Computed values

At the r2SCAN+rVV10 level, the reaction O-SiCl3* + H2O2 → O-SiCl2(OOH)* + HCl (co-reactant's ligand exchange; following O-H* + SiCl4 → O-SiCl3* + HCl; the grafted Si is bonded to one O of the surface) on hydroxylated α-cristobalite SiO₂(101) (single silanols, 4.9 OH/nm²) (simulation box cross-sectional area: 1.63 nm2) shows a saddle-point distance R(Si···O) of the bond formed in the reaction of 1.79 Å, a saddle-point distance R(H···O) of the bond formed in the reaction of 1.19 Å, a saddle-point distance R(H···Cl) of the bond formed in the reaction of 2.16 Å, a transition-state O-H bond length, shorter of the two bonds broken of 0.99 Å, an interatomic O-H distance at the TS for the longer of two bonds that break of 1.25 Å and a saddle-point distance R(Si···Cl) of the bond broken in the reaction of 2.30 Å.